## (100) silicon with a 2×1 dimer reconstruction and every dimer atom singly H-terminated, etch step (*Si)2(*SiH)SnF + HF(g) + H2O(g) → (*Si)2SnF2 + *SiH2 + H2O(g) (HF breaking the Sn-Si dimer bond, with H2O as the proton's relay; Sn in place of the reacting Si atom), 1.18 nm² surface cell
HSE06-D3(BJ)//r²SCAN+rVV10 with a ωB97M-V cluster correction results
remark: not checked against measurements
co-adsorption energy of the two reactant molecules (negative if bound): -0.98 eV
E$_{rxn}$ (non-interacting products minus non-interacting reactants): -0.52 eV
adsorbed product complex energy with respect to the isolated reactants: -0.91 eV
energy required to desorb the volatile reaction product: 0.39 eV

## hydroxylated α-cristobalite SiO$_{2}$(101) (4.9 OH/nm², single silanols), etch step (*O)2SiF2 + H2O(g) + H2O(g) → (*O)SiF2(OH) + *OH + H2O(g) (H2O breaking the Si-O back bond, with a second H2O as the proton's relay; once the site has reacted with 1 HF), 1.63 nm² surface cell
HSE06-D3(BJ)//r²SCAN+rVV10 with a CCSD(T) cluster correction results
remark: not checked against measurements
co-adsorption energy of the two reactant molecules (negative if bound): -1.33 eV
E$_{rxn}$ (non-interacting products minus non-interacting reactants): -0.12 eV
adsorbed product complex energy with respect to the isolated reactants: -0.67 eV
energy required to desorb the volatile reaction product: 0.54 eV